r2SCAN gives CsCl-type MnNi(110) surface a workfunction of 4.6 eV.